[DFT-r2SCAN] monoclinic Hg8Cd7SnO16 (C2/m), (120) face: ionization energy = 4.73 eV
[DFT-r2SCAN] hexagonal CdS (P63mc), (11-20) face: ionization energy = 6.24 eV [experiment: CdS (phase not stated): ionisation energy = 7.26 eV (photothreshold)]